Computed values

1. Ga3B2P3Sb2 (#160), at 4 gigapascals: GGA-PBE theoretical band gap 0.0 eV
2. LaCuOS (lanthanum copper oxysulfide) (#129), biaxially strained by +1% in the (110) plane: GGA-PBE hole mass (harmonic mean over directions) 0.858 m_e, energy relative to the unstrained cell 1.273 meV/atom, mean in-plane stress, positive in tension 1.309 GPa
3. Hf2S3O (#4), biaxially strained by -1.2% in the (001) plane: GGA-PBE lattice constant a 5.774 Å, lattice constant b 5.911 Å, lattice constant c 6.663 Å, density 6.882 g/cm³, mean distance to the nearest neighbour 2.293 Å, shortest distance from O to its first shell of neighbours 2.093 Å
4. Li2TaNbO6 (P4/m): GGA-PBE elastic constant C33 468.6 GPa, elastic constant C44 67.03 GPa, Poisson's ratio (Hill average) 0.225, longitudinal speed of sound in a polycrystal 7.125 km/s, transverse speed of sound in a polycrystal 4.245 km/s, elastic Debye temperature 618.5 K
5. Mn2NiPd (#123): LDA (VWN) density of states within about 0.4 eV of the Fermi level 0.767 states/eV per atom, largest spin moment on one atom 3.335 μB
6. Y3C2I (#164): GGA-PBE mean electron effective mass 0.32 electron masses
7. LaYAl2O6 (I-42m), -1% uniaxial strain along [001]: GGA-PBEsol energy relative to the unstrained cell 1.062 meV/atom, uniaxial stress, positive in tension -3.135 GPa
8. NaBaTiBiO6 (#216): MACE-MPA-0 (machine-learned potential) formation energy -2.2 eV per atom
9. Fe4Mn (#139): vdW-DF-C09 (remark: doubtful: it includes the strain energy of another functional's geometry) formation energy 0.0 eV per atom
10. InGa2BP4 (#156): GGA-PBE density 4.078 g/cm³, mean distance to the nearest neighbour 2.264 Å, lattice constant a 3.789 Å, lattice constant c 12.74 Å, mean distance from the P site to its first shell of neighbours 2.348 Å
11. ZnSiN2 (zinc silicon nitride) (#156), +2% axial strain in the [0001] direction: LDA hole mass (harmonic mean over directions) 0.706 m_e, energy relative to the unstrained cell 4.955 meV/atom, uniaxial stress, positive in tension 7.763 GPa
12. Mg2CdZnS4 (Cm): LDA formation energy -1.2 eV per atom
13. VMoZn6 (#123), biaxially strained by +1.6% in the (100) plane: PW91 density of states within about 0.2 eV of the Fermi level 0.319 states/eV per atom
14. Fe3NiB4 (#31), biaxially strained by +2.25% in the (100) plane: SCAN theoretical band gap 0.0 eV
15. Pd4SiGe3 (#11), at 9 gigapascals: r²SCAN volume 15 Å³ per atom
16. La2ScAlO6 (#123): r²SCANh theoretical band gap 4.2 eV
17. Sr2HfTiO6 (#123): r²SCAN (remark: doubtful: it includes the strain energy of another functional's geometry) formation energy -3.6 eV per atom
18. NbWAsP3 (#8), biaxially strained by -1.2% in the (001) plane: GGA-PBEsol lattice constant a 8.685 Å, lattice constant b 3.183 Å, lattice constant c 7.582 Å, density 8.046 g/cm³, mean distance to the nearest neighbour 2.424 Å, shortest distance from As to its first shell of neighbours 2.544 Å
19. Cd6TeS3Se2 (Cm), -1% biaxial strain in the (001) plane: GGA-PBE (remark: doubtful) hole mass (harmonic mean over directions) 0.254 m_e
20. MgZrO3 (magnesium zirconate) (#140): GGA-PBE density 4.304 g/cm³, mean distance to the nearest neighbour 2.118 Å, lattice constant a 5.614 Å, lattice constant c 8.005 Å, mean distance from the Mg site to its 8 nearest neighbours 2.589 Å
21. BaSrTi2O6 (Pmm2), +0.8% uniaxial strain along [001]: SCAN volume 12 Å³ per atom
22. IrCo2Ni (#187): r²SCAN net magnetic moment 1.3 μB per atom
23. WMoS4 (P-6m2): rev-vdW-DF2 lattice constant a 3.171 Å, lattice constant c 12.39 Å, density 6.277 g/cm³, mean distance to the nearest neighbour 2.415 Å
24. MgGa2GeN4 (#25): GGA-PBEsol (remark: doubtful) hole mass (harmonic mean over directions) 1.227 m_e
25. PbSnO3 (lead metastannate) (#221), at the lattice parameters of PbTiO3: r²SCAN (remark: doubtful) mean electron effective mass 0.30 electron masses
26. NaLaS2 (sodium lanthanum sulfide) (#166), at 4.5 gigapascals: GGA-PBEsol elastic constant C33 64.39 GPa, elastic constant C44 35.75 GPa
27. Al4SeS3 (P3m1), on the lattice of Ga4SeS3: GW (G₀W₀@PBE) theoretical band gap 2.0 eV
28. Rb4PCl (P-6m2): PBE+D3(BJ) volume 35 Å³ per atom
29. W2O3Se3 (Cmmm): GGA-PBEsol formation energy -1.0 eV per atom
30. InAlPSb (#25), at 0.5 gigapascals: GGA-PBEsol density of states within about 0.2 eV of the Fermi level 0.365 states/eV per atom, mean Fermi velocity 9.449 10⁵ m/s
31. Li2BiNbO6 (#146): HSEsol theoretical smallest direct gap 3.044 eV
32. YTaP2Cl2 (R-3m): PET-OMat-S (machine-learned potential) elastic constant C44 25.80 GPa